Simulation summary

We ran HSE06 ΔSCF on r2SCAN+rVV10 geometries on a surface Zn atom (bonded to 4 O; 1.3 Å below the adsorbate-free surface's top heavy atom; one of 2 alike) beside reacted iPrOH (split into C3H7O (on Zn) and H (on O)) on (0001) face of wurtzite-structure ZnO after hydroxylation, carrying 5.6 OH bridges per nm² (adsorbed at an areal density of 0.92/nm²) (remark: the slab has an unscreened polarization field; the slab's own field lowers the top's lines by roughly 0.2 eV against the substrate's; its calibration, in a metal, may not carry over; other products may be lower) and found that its core-level Zn 2p3/2 binding energy (from the vacuum level of the adsorbate-free surface, calibrated to one measured line) is 1024.79 eV.